Simulation summary

Q: What does HSE06 hybrid DFT give for a Sr_K center in potassium arsenide (KAs2) (C2/m) (1 in every 12 substituted)?
A: The calculated widest gap near the Fermi level is 0.554 eV and the calculated gap between filled and empty levels is 0.000 eV.

Q: What does DD-r2SCANH give for a Sb_Pb center (site 7 of 9) in Ge3O11Pb5 (P3) (1 in every 15 substituted)?
A: The calculated widest gap near the Fermi level is 2.661 eV, the calculated gap between filled and empty levels is 1.361 eV, the net spin moment of the cell is 1 μB and the largest spin moment on one atom is 0.065 μB.
When undoped Ge3O11Pb5 (P3) is measured, the band gap is 3.2 eV (single crystal, approximate).

Task: estimate the LC-ωPBE result for AgC4N3 (Ima2).
Answer: calculated widest gap near the Fermi level 9.999 eV and calculated gap between filled and empty levels 9.999 eV

Q: What does HSE06 hybrid DFT give for Ag substituting for Hg in HgZn2S2Se (P3m1) (1 in 4)?
A: The calculated widest gap near the Fermi level is 1.580 eV and the calculated gap between filled and empty levels is 0.000 eV.